| Formula | Symmetry | System | Functional | Result |
|---|---|---|---|---|
| Bi<sub>2</sub>Al<sub>9</sub>CaSb<sub>7</sub>Te | R3m | - | r2SCAN | elastic shear modulus 29 GPa; tensile modulus 73 GPa |
| SnCd<sub>3</sub>Cu<sub>9</sub>Bi<sub>3</sub>S<sub>13</sub> | R3 | - | HSE06 | calculated band gap 1.95 eV |
| ScSbO<sub>4</sub> | I4<sub>1</sub>md | temperature: 300 | r2SCAN | lattice thermal conductivity along the most conductive direction at room temperature (BTE, r2SCAN) 22.07 W m⁻¹ K⁻¹; isotopically pure average lattice thermal conductivity at room temperature (r2SCAN, BTE) 19.71 W m⁻¹ K⁻¹; r2SCAN BTE 4ph share of heat-carrying phonon scattering at room temperature 2.9 %; phonon mean-free-path at a normalised accumulated thermal conductivity of 0.5 at room temperature (Peierls–Boltzmann equation, r²SCAN) 74.4 nm; a-axis lattice thermal conductivity at room temperature (r2SCAN, phonon BTE) 18.42 W m⁻¹ K⁻¹; lattice thermal cond. κ<sub>latt</sub> ∥ b (T = 300 K, r2SCAN, Boltzmann eq.) 18.42 W m⁻¹ K⁻¹ |
| Mn2ErH6 | F-43m, No. 216 | element: Mn | harmonic phonons (r2SCAN, with PBEsol+U's Born charges) | RMS displacement of Mn along one axis at 0 K (r2SCAN) 0.0454 Å; RMS displacement of Mn along one axis at 298 K (r2SCAN) 0.088 Å |